Computed values

Formula; Symmetry; experimental value; Functional; Remark; Result
orthorhombic barium manganese sulfide (BaMnS₂); Cmcm; BaMnS2 (SrZnO2 type, Pnma): density 4.11 g/cm³ (pycnometry); r2SCAN+rVV10; -; "rigidity modulus 23.9 GPa; Young's modulus (Y) 62.2 GPa; ν 0.30; mass density 4.27 g/cm3; hydrostatic bulk modulus 50.0 GPa; universal anisotropy index (5G_V/GR + KV/KR − 6) 1.6"
EuAuAl; Pnma; -; r2SCAN; metallic, and in good metals electrons carry most of the heat; "B/G 2.55; longitudinal sound velocity vL 3.42 km s⁻¹; transverse acoustic velocity 1.74 km s⁻¹; average sound speed v_avg 1.95 km s⁻¹; ΘD 206 K; minimum lattice thermal conductivity κ_min 0.48 W/mK"